According to DFT (PBE), rock-salt rubidium iodide [Fm$\bar{3}$m] has a theoretical band gap of 3.60 eV. In experiments on RbI (Fm-3m), the band gap is 6.15 eV (NaCl structure).

At the PBE0@PBE level, a nanosheet of NbOBrI (-0.75% in-plane biaxial strain) shows a theoretical band gap of 2.28 eV.

According to PBE0@PBE, a nanosheet of MoSe$_{2}$ (molybdenum(IV) selenide) has a theoretical band gap of 2.74 eV.

According to HSE06@PBE, HfSi2N4 [Cc] has a theoretical band gap of 3.12 eV.